Relaxed structures from a DFT study of interstitial Cu at the threading screw (c-type) dislocation in GaN (P63mc)

They can include metastable forms and reference structures, such as a clean host or a free molecule. Learned potentials proposed many of the starting structures, and made any amorphous part.

The defect in the dipole's cell (CuGa336N336, charge +3), relaxed in r2SCAN:
673
Lattice="17.5781 -19.2567 2.5678 20.6375 19.2567 -2.5087 0 0 10.3674" pbc="T T T"
N 16.966 10.535 -1.354
N 15.377 13.304 -1.413
N 20.141 10.549 -1.252
N 23.315 10.561 -1.304
N 24.896 13.329 -1.29
N 18.549 13.309 -1.201
N 21.724 13.321 -1.165
N 20.122 16.08 -0.952
N 23.296 16.091 -0.988
Ga 13.752 8.696 -0.931
Ga 26.516 8.736 -0.875
Ga 15.345 11.447 -0.819
Ga 15.348 5.951 -0.67
Ga 24.914 5.991 -0.669
Ga 16.942 8.701 -0.697
Ga 23.326 8.728 -0.666
Ga 24.922 11.477 -0.729
Ga 20.135 8.714 -0.606
Ga 18.538 11.452 -0.63
Ga 21.731 11.467 -0.601
Ga 16.938 14.196 -0.588
Ga 18.54 5.964 -0.52
Ga 21.728 5.978 -0.517
Ga 20.131 14.205 -0.466
Ga 23.321 14.218 -0.508
Ga 23.312 3.244 -0.352
Ga 16.953 3.216 -0.339
Ga 20.137 3.226 -0.29
N 4.256 3.233 -0.239
Ga 18.53 16.946 -0.247
Ga 21.71 16.959 -0.222
Ga 12.21 0.478 -0.004
Ga 15.384 0.471 -0.024
Ga 18.558 0.471 -0.01
Ga 21.718 0.481 -0.004
N 7.5 3.222 0.071
N 32.815 3.251 0.098
Ga 2.639 2.285 0.244
N 9.305 0.323 0.278
Ga 23.357 -2.274 0.361
Ga 5.831 2.281 0.367
Ga 34.469 2.258 0.434
Ga 13.828 -2.281 0.467
N 9.052 5.946 0.502
N 31.232 5.977 0.535
Ga 26.524 -2.269 0.589
N 10.619 8.699 0.684
Ga 24.959 -5.039 0.764
N 8.955 -3.148 0.776
Cu 30.418 0.27 0.758
N 10.731 3.213 0.814
N 29.529 3.264 0.756
N 29.656 8.741 0.76
N 7.43 -5.923 0.925
Ga 12.246 -5.029 0.902
Ga 10.65 -2.268 0.906
Ga 9.05 2.393 0.876
Ga 7.395 5.032 0.878
Ga 32.91 5.098 0.914
Ga 31.271 2.595 0.985
N 12.221 5.943 0.964
N 28.038 5.997 0.96
N 13.792 8.696 1.024
N 31.351 -3.15 1.12
Ga 8.984 7.778 1.143
N 26.477 8.746 1.079
N 15.387 11.444 1.134
Ga 10.651 -7.766 1.151
Ga 28.126 -5.047 1.161
N 24.896 11.503 1.226
N 5.816 -3.164 1.32
N 15.373 5.922 1.286
N 24.891 5.967 1.286
N 16.963 8.688 1.257
N 20.137 8.705 1.347
N 23.31 8.726 1.287
N 18.553 11.46 1.322
Ga 29.736 -7.803 1.426
Ga 9.064 -4.989 1.364
N 13.798 3.143 1.426
N 26.454 3.203 1.352
Ga 10.583 5.035 1.388
Ga 29.677 5.117 1.387
N 18.55 5.934 1.434
N 21.724 5.95 1.436
N 21.724 11.481 1.352
N 16.976 14.216 1.363
N 23.307 14.254 1.445
Ga 7.476 -7.767 1.507
N 34.522 -3.174 1.503
Ga 29.653 -2.311 1.502
Ga 12.164 7.787 1.525
N 20.137 14.236 1.486
N 16.967 3.167 1.617
N 23.312 3.19 1.604
Ga 28.102 7.84 1.571
Ga 13.756 10.532 1.629
Ga 31.322 -5.049 1.651
N 7.177 -0.379 1.689
N 27.997 0.394 1.691
N 20.144 3.181 1.666
Ga 26.517 10.581 1.725
N 18.548 16.994 1.706
N 21.713 17.002 1.731
Ga 5.874 -5.034 1.789
N 4.175 -0.395 1.814
N 32.977 -0.364 1.849
Ga 26.505 5.084 1.836
Ga 15.348 7.783 1.826
Ga 15.366 13.252 1.819
Ga 7.4 -2.274 1.895
N 1.043 -0.413 1.859
N 36.114 -0.415 1.921
N 15.4 0.401 1.933
N 18.572 0.42 1.945
N 24.902 0.424 1.928
Ga 28.055 2.341 1.879
Ga 13.756 5.035 1.859
Ga 24.921 7.824 1.856
Ga 16.95 10.525 1.877
Ga 23.33 10.564 1.926
Ga 24.925 13.322 1.939
N 12.24 0.319 1.959
N 21.743 0.427 1.953
Ga 12.224 2.253 2.045
Ga 18.543 7.791 1.986
Ga 21.734 7.807 1.996
Ga 20.14 10.543 1.979
Ga 18.547 13.276 2.027
Ga 32.915 -2.298 2.135
N 29.233 -0.262 2.053
Ga 16.949 5.044 2.085
Ga 23.323 5.067 2.082
Ga 21.733 13.299 2.065
Ga 4.248 -2.285 2.196
N 20.195 -2.327 2.245
N 2.629 2.348 2.199
Ga 20.138 5.053 2.152
Ga 23.32 16.054 2.24
N 15.392 -16.031 2.343
N 18.614 -16.024 2.266
N 17.005 -2.333 2.265
N 23.391 -2.328 2.32
Ga 8.782 0.361 2.309
Ga 15.38 2.294 2.305
Ga 24.899 2.322 2.274
N 5.816 2.37 2.316
Ga 20.132 16.035 2.277
N 13.825 -2.348 2.42
Ga 18.555 2.301 2.383
Ga 21.731 2.31 2.382
N 34.458 2.356 2.398
N 17.007 -13.288 2.522
N 20.217 -13.288 2.518
N 18.607 -5.07 2.474
N 21.803 -5.069 2.518
N 18.611 -10.549 2.611
N 17.011 -7.806 2.629
N 20.21 -7.81 2.61
N 15.411 -5.073 2.576
N 26.607 -2.345 2.566
Ga 2.614 0.459 2.6
Ga 5.712 0.469 2.603
N 13.813 -13.265 2.691
N 23.429 -13.297 2.694
N 21.816 -10.552 2.681
N 15.412 -10.538 2.698
N 23.409 -7.81 2.743
N 24.997 -5.064 2.718
Ga 13.85 -0.451 2.741
Ga 16.994 -0.452 2.686
Ga 20.157 -0.448 2.687
Ga 23.314 -0.441 2.707
Ga 26.439 -0.449 2.719
Ga 34.582 0.445 2.708
Ga 37.694 0.452 2.68
Ga 17.027 -16.976 2.82
N 13.81 -7.804 2.801
Ga 31.69 0.704 2.812
N 8.983 2.228 2.848
N 7.435 5.037 2.831
N 25.015 -10.559 2.909
N 12.204 -10.528 2.935
N 12.22 -5.071 2.855
N 10.663 -2.36 2.875
N 31.298 2.563 2.889
N 32.882 5.143 2.866
N 26.598 -7.808 3.02
Ga 18.603 -3.202 2.965
Ga 21.78 -3.2 2.996
Ga 4.21 3.21 2.987
Ga 18.616 -14.22 3.074
N 10.608 -7.761 3.108
N 28.19 -5.064 3.119
Ga 15.436 -3.205 3.055
Ga 10.807 -0.497 3.08
N 9.032 7.759 3.101
Ga 15.434 -14.219 3.159
Ga 21.797 -14.223 3.154
Ga 20.204 -11.467 3.243
Ga 17.023 -5.955 3.197
Ga 20.198 -5.956 3.171
Ga 24.963 -3.19 3.162
Ga 17.023 -11.464 3.251
Ga 15.434 -8.703 3.348
Ga 18.613 -8.711 3.256
Ga 21.792 -8.714 3.316
Ga 23.375 -5.956 3.295
N 9.01 -4.974 3.326
Ga 12.293 -3.223 3.345
Ga 7.379 3.165 3.29
N 29.64 5.077 3.336
Ga 23.384 -11.473 3.4
Ga 13.844 -11.437 3.415
N 29.782 -7.801 3.382
Ga 13.848 -5.96 3.381
Ga 32.991 3.313 3.357
N 10.631 4.97 3.351
Ga 24.968 -8.721 3.526
N 7.433 -7.745 3.464
N 29.892 -2.448 3.452
N 12.206 7.751 3.482
N 28.068 7.814 3.526
Ga 12.241 -8.687 3.584
Ga 26.542 -5.967 3.584
N 31.404 -5.078 3.601
N 13.792 10.524 3.584
Ga 10.655 -11.435 3.718
Ga 10.652 -5.924 3.73
N 5.844 -4.974 3.747
Ga 28.148 -3.244 3.677
Ga 8.982 5.924 3.729
N 26.486 10.573 3.679
N 28.016 2.283 3.822
N 13.8 4.988 3.816
N 26.475 5.047 3.792
Ga 31.305 5.988 3.76
N 15.38 7.763 3.781
N 24.899 7.804 3.81
N 16.969 10.531 3.83
N 15.381 13.293 3.771
Ga 9.063 -8.678 3.916
Ga 28.147 -8.721 3.853
N 7.425 -2.157 3.855
N 18.556 7.776 3.938
N 21.729 7.791 3.949
Ga 10.573 8.692 3.912
N 20.143 10.546 3.931
N 23.315 10.562 3.88
N 24.895 13.331 3.894
Ga 29.743 -5.978 4.008
Ga 9.065 -3.157 3.989
Ga 29.781 -0.653 3.991
N 12.253 2.188 3.993
Ga 10.605 3.165 4.037
Ga 29.665 3.27 3.964
N 16.97 5.01 4.039
N 23.312 5.036 4.035
Ga 29.702 8.74 3.988
N 18.554 13.303 3.98
N 21.724 13.321 4.019
N 32.99 -2.282 4.075
N 20.143 5.024 4.105
Ga 7.475 -5.922 4.152
N 4.253 -2.232 4.151
N 24.89 2.281 4.227
Ga 12.163 5.938 4.193
Ga 28.101 6.004 4.197
N 20.121 16.079 4.232
N 23.293 16.093 4.196
N 15.386 2.248 4.259
N 18.56 2.263 4.337
N 21.732 2.272 4.336
Ga 13.753 8.694 4.253
Ga 26.514 8.743 4.31
Ga 31.387 -3.309 4.36
Ga 15.348 11.441 4.366
Ga 5.89 -3.176 4.549
N 5.84 0.536 4.533
Ga 15.35 5.951 4.514
Ga 24.915 5.994 4.517
Ga 16.944 8.699 4.487
Ga 23.326 8.729 4.518
Ga 24.921 11.48 4.455
N 16.969 -0.489 4.641
N 20.155 -0.484 4.641
N 31.299 0.348 4.637
N 2.645 0.501 4.552
N 37.675 0.492 4.633
Ga 26.497 3.271 4.584
Ga 20.136 8.713 4.578
Ga 18.54 11.448 4.553
Ga 21.731 11.466 4.582
Ga 16.944 14.186 4.592
Ga 34.536 -3.252 4.725
N 13.759 -0.498 4.696
N 23.32 -0.483 4.661
N 26.443 -0.472 4.676
N 34.493 0.484 4.657
Ga 13.759 3.209 4.655
Ga 18.543 5.962 4.664
Ga 21.73 5.977 4.667
Ga 20.131 14.204 4.717
Ga 23.32 14.219 4.675
N 17.019 -16.916 4.777
Ga 16.957 3.215 4.845
Ga 23.319 3.244 4.834
N 18.591 -3.225 4.919
Ga 7.476 -0.405 4.933
Ga 27.98 0.593 4.881
N 4.251 3.237 4.944
Ga 20.142 3.224 4.895
Ga 18.528 16.943 4.938
N 18.612 -14.175 5.027
N 15.382 -3.225 5.01
N 21.796 -3.227 4.952
N 10.425 -0.35 5.036
Ga 21.708 16.96 4.961
N 15.417 -14.171 5.114
N 21.809 -14.173 5.107
N 20.206 -5.966 5.125
N 25.008 -3.224 5.123
Ga 32.925 -0.56 5.082
Ga 1.062 -0.467 5.091
Ga 4.25 -0.454 5.054
N 17.011 -11.437 5.204
N 20.211 -11.441 5.196
N 18.608 -8.702 5.208
N 17.001 -5.96 5.15
Ga 36.101 -0.486 5.156
Ga 12.195 0.485 5.202
Ga 15.381 0.472 5.164
Ga 18.562 0.471 5.175
Ga 21.731 0.481 5.182
Ga 24.874 0.512 5.151
N 15.407 -8.689 5.301
N 21.812 -8.711 5.269
N 13.79 -5.952 5.336
N 23.411 -5.971 5.251
N 12.153 -3.195 5.306
N 7.492 3.224 5.254
N 32.869 3.262 5.297
N 23.414 -11.462 5.354
N 13.817 -11.411 5.367
N 9.239 0.418 5.403
Ga 2.637 2.286 5.428
Ga 18.619 -16.047 5.494
N 12.199 -8.687 5.539
N 25.011 -8.728 5.481
N 26.608 -5.971 5.541
Ga 17.001 -2.282 5.494
Ga 20.185 -2.281 5.473
Ga 23.367 -2.274 5.546
Ga 15.454 -16.046 5.565
N 28.239 -3.197 5.628
Ga 5.822 2.286 5.555
Ga 34.498 2.256 5.629
Ga 20.204 -13.295 5.748
N 10.613 -11.44 5.673
N 10.586 -5.927 5.687
Ga 18.607 -5.033 5.704
Ga 21.788 -5.036 5.748
Ga 13.819 -2.278 5.651
N 9.053 5.942 5.686
N 31.248 5.977 5.718
Ga 17.032 -13.291 5.752
Ga 18.616 -10.539 5.841
N 28.196 -8.734 5.81
Ga 20.204 -7.789 5.84
Ga 15.424 -5.031 5.807
Ga 26.55 -2.278 5.778
Ga 23.384 -13.312 5.92
Ga 13.877 -13.249 5.926
Ga 15.442 -10.522 5.93
Ga 21.796 -10.549 5.911
N 9.019 -8.688 5.871
Ga 17.023 -7.781 5.86
Ga 24.965 -5.037 5.947
N 29.592 3.249 5.907
N 10.619 8.693 5.867
N 29.66 8.736 5.944
Ga 13.836 -7.778 6.031
Ga 23.384 -7.796 5.973
N 29.792 -5.963 5.965
N 8.94 -3.142 5.963
Ga 31.299 2.446 6
N 10.736 3.21 6.011
Ga 24.977 -10.563 6.137
N 7.427 -5.92 6.107
Ga 12.24 -5.02 6.086
Ga 10.629 -2.261 6.119
Ga 9.042 2.394 6.071
Ga 7.392 5.033 6.061
Ga 32.912 5.082 6.115
N 12.223 5.94 6.148
Ga 12.249 -10.52 6.163
Ga 26.559 -7.804 6.247
N 28.066 5.977 6.152
N 13.794 8.69 6.208
Ga 10.651 -7.76 6.335
Ga 28.137 -5.045 6.342
N 31.389 -3.183 6.29
Ga 8.984 7.774 6.327
N 26.485 8.735 6.265
N 15.391 11.432 6.319
N 16.966 8.682 6.441
N 24.899 11.497 6.41
Ga 9.059 -4.987 6.549
N 5.813 -3.163 6.506
N 26.515 3.163 6.539
N 15.373 5.917 6.47
N 24.908 5.95 6.47
N 20.142 8.699 6.531
N 23.316 8.717 6.471
N 18.559 11.45 6.505
N 21.728 11.476 6.535
N 16.99 14.191 6.544
Ga 29.738 -7.806 6.61
N 13.798 3.135 6.615
Ga 10.585 5.033 6.578
Ga 29.711 5.075 6.566
N 18.554 5.93 6.618
N 21.733 5.943 6.621
N 23.31 14.252 6.629
Ga 7.474 -7.763 6.691
N 34.535 -3.19 6.679
Ga 29.715 -2.301 6.654
Ga 12.165 7.784 6.71
N 20.142 14.231 6.67
Ga 31.329 -5.059 6.843
N 28.271 0.363 6.815
N 16.971 3.164 6.802
N 20.153 3.177 6.85
N 23.336 3.179 6.789
Ga 28.112 7.825 6.755
Ga 13.758 10.526 6.812
N 7.164 -0.376 6.867
Ga 26.52 10.572 6.908
N 18.555 16.985 6.893
N 21.719 17.001 6.915
Ga 5.872 -5.032 6.973
N 1.029 -0.412 7.044
N 4.168 -0.392 7.003
N 32.915 -0.413 7.021
Ga 13.755 5.029 7.043
Ga 26.528 5.061 7.018
Ga 15.35 7.779 7.01
Ga 24.929 7.813 7.039
Ga 15.372 13.242 7.001
Ga 7.392 -2.26 7.083
N 36.079 -0.418 7.11
N 29.541 -0.324 7.144
N 12.231 0.29 7.15
N 15.402 0.395 7.119
N 18.58 0.418 7.129
N 21.765 0.423 7.136
N 24.962 0.408 7.106
Ga 28.146 2.305 7.062
Ga 16.953 10.519 7.061
Ga 23.333 10.557 7.11
Ga 24.927 13.316 7.123
Ga 12.229 2.228 7.236
Ga 18.546 7.787 7.17
Ga 21.738 7.801 7.18
Ga 20.145 10.536 7.163
Ga 18.557 13.263 7.212
Ga 21.738 13.295 7.248
Ga 32.926 -2.339 7.313
Ga 16.951 5.04 7.269
Ga 20.143 5.049 7.336
Ga 23.334 5.058 7.266
N 18.616 -16.023 7.449
Ga 4.247 -2.283 7.379
N 17.009 -2.335 7.448
N 20.2 -2.328 7.428
N 2.622 2.349 7.383
Ga 23.325 16.051 7.423
N 15.406 -16.026 7.522
N 23.399 -2.331 7.503
Ga 8.8 0.348 7.502
Ga 15.382 2.289 7.49
Ga 24.931 2.31 7.458
N 5.807 2.372 7.504
Ga 20.14 16.03 7.46
N 13.829 -2.36 7.602
Ga 18.561 2.299 7.567
Ga 21.744 2.307 7.567
N 34.448 2.334 7.585
N 17.01 -13.286 7.706
N 20.216 -13.287 7.701
N 18.609 -5.07 7.657
N 21.803 -5.069 7.701
N 26.623 -2.372 7.746
N 18.612 -10.548 7.794
N 17.013 -7.808 7.813
N 20.211 -7.81 7.793
N 15.415 -5.077 7.76
Ga 2.606 0.46 7.783
Ga 5.717 0.469 7.786
Ga 31.375 0.469 7.752
N 13.816 -13.266 7.881
N 23.427 -13.298 7.876
N 21.816 -10.553 7.864
N 15.414 -10.54 7.883
N 23.408 -7.812 7.926
N 24.995 -5.069 7.902
Ga 13.841 -0.462 7.921
Ga 16.998 -0.453 7.869
Ga 26.508 -0.471 7.895
Ga 20.168 -0.449 7.87
Ga 23.341 -0.445 7.892
Ga 34.508 0.429 7.877
Ga 37.671 0.45 7.86
N 31.249 2.366 7.947
Ga 17.032 -16.975 8.006
N 13.814 -7.81 7.983
N 12.23 -5.089 8.037
N 8.965 2.263 8.035
N 7.424 5.053 8.015
N 25.013 -10.565 8.092
N 12.208 -10.529 8.119
Ga 18.607 -3.203 8.148
N 10.679 -2.422 8.074
N 32.856 5.069 8.064
N 26.591 -7.827 8.201
Ga 15.441 -3.209 8.238
Ga 21.783 -3.2 8.18
Ga 4.203 3.211 8.171
Ga 15.438 -14.219 8.344
Ga 18.616 -14.22 8.258
Ga 21.795 -14.222 8.338
N 10.611 -7.768 8.291
N 28.172 -5.122 8.297
Ga 24.964 -3.194 8.348
Ga 10.716 -0.539 8.273
N 9.03 7.762 8.284
Ga 17.025 -11.464 8.435
Ga 20.204 -11.467 8.427
Ga 18.613 -8.711 8.44
Ga 17.025 -5.957 8.381
Ga 20.199 -5.956 8.355
Ga 15.436 -8.707 8.533
Ga 21.791 -8.715 8.5
Ga 23.372 -5.958 8.478
N 9.009 -4.994 8.508
Ga 12.306 -3.243 8.536
Ga 7.374 3.179 8.465
Ga 32.893 3.191 8.493
N 10.628 4.973 8.537
N 29.645 5.016 8.526
Ga 23.381 -11.475 8.584
Ga 13.845 -11.441 8.601
N 7.433 -7.753 8.648
N 29.783 -7.814 8.566
Ga 13.854 -5.969 8.564
N 29.856 -2.602 8.579
Ga 24.963 -8.73 8.71
N 12.205 7.752 8.667
N 28.072 7.797 8.709
Ga 12.244 -8.691 8.768
Ga 26.528 -5.992 8.769
N 31.411 -5.101 8.794
N 13.79 10.527 8.768
Ga 10.659 -11.441 8.901
Ga 10.657 -5.932 8.912
N 5.844 -4.982 8.93
Ga 28.125 -3.314 8.852
Ga 8.978 5.926 8.91
Ga 31.297 5.958 8.941
N 26.489 10.567 8.863
Ga 28.146 -8.727 9.036
N 7.43 -2.18 9.041
N 27.986 2.243 9.017
N 13.797 4.987 8.999
N 26.469 5.036 8.971
N 15.378 7.763 8.965
N 24.899 7.801 8.992
Ga 9.064 -8.684 9.1
Ga 29.611 -0.826 9.088
N 18.554 7.778 9.122
N 21.728 7.792 9.133
Ga 10.572 8.693 9.095
Ga 29.744 -5.992 9.19
Ga 9.077 -3.177 9.162
N 12.239 2.18 9.182
Ga 10.567 3.149 9.183
Ga 29.66 3.196 9.15
N 16.968 5.011 9.223
N 23.308 5.036 9.218
Ga 29.702 8.73 9.171
Ga 7.476 -5.931 9.336
N 33.02 -2.354 9.254
N 4.257 -2.235 9.334
N 20.14 5.025 9.289
N 15.382 2.248 9.443
N 24.875 2.275 9.408
Ga 12.159 5.936 9.376
Ga 28.101 5.982 9.372
Ga 31.376 -3.319 9.543
N 18.556 2.264 9.52
N 21.725 2.272 9.519
N 31.356 0.016 9.592
Ga 5.891 -3.186 9.729
N 2.656 0.5 9.735
N 5.87 0.523 9.723
N 16.97 -0.49 9.823
N 20.146 -0.486 9.822
N 23.295 -0.487 9.842
N 26.371 -0.501 9.844
N 34.517 0.48 9.831
N 37.688 0.492 9.812
Ga 13.751 3.207 9.833
Ga 26.487 3.259 9.761
Ga 34.557 -3.286 9.912
N 13.773 -0.506 9.879
N 17.008 -16.918 9.962
N 18.59 -3.228 10.103
N 21.79 -3.23 10.136
Ga 7.512 -0.438 10.096
Ga 27.953 0.51 10.051
N 18.607 -14.177 10.212
N 15.387 -3.23 10.194
Ga 32.999 -0.606 10.212
Ga 4.263 -0.457 10.233
N 15.409 -14.185 10.298
N 21.804 -14.172 10.291
N 17 -5.966 10.335
N 20.203 -5.969 10.309
N 24.992 -3.233 10.307
Ga 1.072 -0.466 10.272
Ga 36.118 -0.487 10.33
N 10.496 -0.428 10.261
Ga 24.848 0.508 10.334
N 17.006 -11.443 10.388
N 20.208 -11.442 10.38
N 18.606 -8.705 10.392
N 23.406 -5.974 10.434
N 23.409 -11.457 10.537
N 15.404 -8.702 10.486
N 21.809 -8.711 10.453
N 13.794 -5.963 10.52
N 12.175 -3.215 10.498
N 13.807 -11.439 10.554
Ga 18.609 -16.05 10.678
N 12.199 -8.699 10.724
N 25.008 -8.729 10.666
N 26.6 -5.977 10.727
Ga 17.002 -2.283 10.677
Ga 20.181 -2.281 10.657
Ga 15.432 -16.06 10.752
N 28.206 -3.205 10.817
Ga 17.023 -13.298 10.935
Ga 20.199 -13.296 10.931
N 10.61 -11.463 10.858
N 10.59 -5.934 10.871
Ga 18.605 -5.035 10.888
Ga 21.785 -5.037 10.932
Ga 18.611 -10.543 11.025
N 28.195 -8.733 10.994
Ga 17.02 -7.787 11.044
Ga 20.201 -7.791 11.024
Ga 15.425 -5.036 10.991
Ga 13.852 -13.288 11.104
Ga 23.377 -13.306 11.105
Ga 15.433 -10.537 11.113
Ga 21.792 -10.548 11.095
N 9.02 -8.696 11.056
N 29.784 -5.959 11.149
Ga 13.836 -7.786 11.215
Ga 23.382 -7.798 11.156
Ga 24.975 -10.563 11.321
Ga 12.244 -10.534 11.346
Ga 26.556 -7.805 11.432
